Computed values

crystal, space group, system, theory, volumetric strain [%]
thallium antimony ditelluride, "R-3m, rhombohedral", under 3 GPa, DFT-r2SCAN, -7.375
La4BiS7, "P-4m2, tetragonal", under 4 GPa, DFT-r2SCAN, -4.877
Y3C, "R-3m, rhombohedral", under 0.5 GPa, DFT-r2SCAN, -0.895
Rh, R-3m, at 3 GPa, DFT-r2SCAN, -1.047
Mn2Ga5, "P4/mbm, tetragonal", under 12 GPa, DFT-PBEsol, -7.807
carbon diselenide, "P4_2/mnm, tetragonal", under 0.5 GPa, HSE06+D3, -11.92
Mg2Ge5ZnO8, P4mm, at 2 GPa, r²SCAN+rVV10, -4.738
Mg2Be2ZnTe5, "R3m, rhombohedral", under 2 GPa, DFT-r2SCAN, -3.159